First-principles data

We ran DD-RSH-CAM on the point defect Sn<sub>P</sub> in InAlP<sub>2</sub> (P-4m2, tetragonal) and found that its d<sub>NN</sub>(Sn–Al) at q = +2 is 2.63 Å, its Sn off-site displacement, q = +2 is 0.31 Å, its d<sub>NN</sub>(Sn–Al) at q = +1 is 2.60 Å, its Sn off-site displacement, q = +1 is 0.26 Å, its d<sub>NN</sub>(Sn–Al) at q = 0 is 2.58 Å and its Sn off-site displacement, q = 0 is 0.13 Å.